[HSE06] tetragonal Sn3CGe2 [P-4m2], uniaxial strain ε = -0.75% along [001]: theoretical band-gap energy = 0.00 eV
[r2SCAN0] Na2SeCl2Br4 [I4/m]: theoretical direct gap Eg,dir = 4.017 eV
[PBEsol+D3] tetragonal HgSnBi [I4mm], constrained to the InSnBi lattice: density of states within about 0.2 eV of the Fermi energy = 0.518 states/eV per atom, mean Fermi speed = 10.11 10⁵ m/s
[CHGNet 0.3.0 (machine-learned potential)] triclinic Ir4Pt6Ni2CuAu3 [P1], 3 GPa: V/N = 14.9 Å^3/atom